Simulation summary

With r²SCAN+rVV10, we obtain for the band of the Si-O stretch of OH bonded to Si (the lower in wavenumber of 2 such; one mode per cell) at the reacting site after the step Mg-O-H* + Hf(NMe2)4 → Mg-O-Hf(NMe2)3* + HNMe2 (earlier: MgCp2 binds at O-H and loses Cp as CpH, then H2O replaces the grafted group's Cp with OH, releasing CpH) on SiO2(101) (α-cristobalite, 4.9 single silanols/nm²) (1.6 nm² cell) (remark: not checked against measurements; the product may have lower forms) an integrated IR absorption intensity per cell, polarised along the surface normal of 65 km/mol.